Simulation summary

Crystal  Symmetry  Case  Functional  Remark  Result
TiSi2  Fddd, #70  Cl interstitial defect (Cl_i), with a the shortest axis and c the longest  r²SCAN  not checked against measurements; a host atom left its site as it relaxed  formation energy relative to the most stable Cl site in the extreme Ti-rich limit, where a native defect has zero formation energy 4.05 eV; formation energy relative to the most stable Cl site in the extreme Si-rich limit, where a native defect has zero formation energy 2.44 eV; formation energy relative to the most stable Cl site, at the midpoint of the chemical potential range 3.14 eV
Nb  Im-3m, #229  Cl interstitial defect (Cl_i)  r²SCAN  not checked against measurements  formation energy above that of the most favorable Cl site 0.00 eV
Al2Ti  Cmmm  interstitial Cl, with the a axis shorter than b  RPBE  not checked against measurements; a host atom left its site as it relaxed  formation energy relative to the most stable Cl site in the extreme Al-rich limit, where a native defect has zero formation energy 2.41 eV; formation energy relative to the most stable Cl site in the extreme Ti-rich limit, where a native defect has zero formation energy 1.53 eV; formation energy relative to the most stable Cl site, at the midpoint of the chemical potential range 1.71 eV
Al3Cu2  P-3m1  off-center Cl on the Al site, Al 1a site  RPBE  not checked against measurements  formation energy relative to the most stable Cl site in the extreme Cu-rich limit, where a native defect has zero formation energy 0.34 eV; formation energy relative to the most stable Cl site in the extreme Al-rich limit, where a native defect has zero formation energy 0.87 eV; formation energy relative to the most stable Cl site, at the midpoint of the chemical potential range 0.61 eV
hexagonal Al3Zr4  P6/mmm, #191  off-center substitutional Cl at the Al site  r²SCAN  not checked against measurements; it's magnetic in only some functionals  formation energy relative to the most stable Cl site in the extreme Zr-rich limit, where a native defect has zero formation energy 0.00 eV; formation energy relative to the most stable Cl site in the extreme Al-rich limit, where a native defect has zero formation energy 1.18 eV; formation energy relative to the most stable Cl site, at the midpoint of the chemical potential range 0.00 eV
Al3Zr  I4/mmm, #139  Cl dopant on an Al site, Al 4e site, D0_23 structure  r²SCAN  not checked against measurements  formation energy relative to the most stable Cl site in the extreme Al-rich limit, where a native defect has zero formation energy 2.13 eV; formation energy relative to the most stable Cl site in the extreme Zr-rich limit, where a native defect has zero formation energy 0.00 eV; formation energy relative to the most stable Cl site, at the midpoint of the chemical potential range 0.26 eV
Ir  Fm-3m  interstitial Cl  r²SCAN  not checked against measurements; may not be converged with the cell's size  formation energy above that of the most favorable Cl site 3.75 eV
Ag  Fm-3m, #225  Cl interstitial defect (Cl_i)  RPBE  not checked against measurements  formation energy above that of the most favorable Cl site 1.67 eV